densified form of amorphous SiO2, one Xe atom, single-cell bottleneck in a ring containing 9 silicon and 9 oxygen atoms, center-to-nearest-atom distance 1.64 Å in the pristine glass, closest approach 2.68 Å between Xe and O by transition-state theory on r2SCAN+rVV10 (remark: not checked against measurements; the glass is a bond-switching model; uncertain by an order of magnitude or more; a real film may be far more permeable) => log10 of the permeability in mol/(m s Pa) (that cell's, dilute gas, 25 °C) -90.8, log10 of the permeability in mol/(m s Pa) (that cell's, dilute gas, 200 °C) -62.6, log10 of the permeability in mol/(m s Pa) (that cell's, dilute gas, 400 °C) -48.4, log10 of the permeability in mol/(m s Pa) (that cell's, dilute gas, 900 °C) -33.9